Computed values

Crystal	Space group	Case	Method	Remark	Result
magnesium vanadium selenide MgV2Se4	C2/m	-	GGA-PBEsol	-	density of states within about 0.2 eV of the Fermi level 0.502 states/eV per atom
Re-Ru-Co compound ReRu3Co2	Amm2	-	mTASK	-	density of states within about 0.2 eV of the Fermi level 0.933 states/eV per atom
Ca-Ni-Cd-Ga compound Ca2NiCd3Ga4	P-4m2	-	r²SCAN	doubtful	density of states within about 0.2 eV of the Fermi level 0.431 states/eV per atom
Fe1 O6 Ru1 Sb2	Cm	-	GGA-PBEsol	-	density of states within about 0.2 eV of the Fermi level 0.661 states/eV per atom; spin polarisation near the Fermi level -35.04 %; largest spin moment on one atom 3.669 μB
Cr2GaC MAX phase	P63/mmc	+1% axial strain in the [0001] direction	GGA-PBEsol	-	density of states within about 0.2 eV of the Fermi level 0.816 states/eV per atom; energy relative to the unstrained cell 0.918 meV/atom; uniaxial stress, positive in tension 2.796 GPa
vanadium nickel germanide VNi7Ge2	I4/mmm	at 6 GPa	TASK	-	density of states within about 0.2 eV of the Fermi level 0.406 states/eV per atom
Ag-Ir compound Ag2Ir5	I4/mmm	-	HSE	-	density of states within about 0.2 eV of the Fermi level 0.518 states/eV per atom
barium iridium oxide Ba2IrO4	I4/mmm	+2% equibiaxial strain in (001)	LDA	-	density of states within about 0.2 eV of the Fermi level 0.548 states/eV per atom; energy relative to the unstrained cell 10.95 meV/atom; mean in-plane stress, positive in tension 5.915 GPa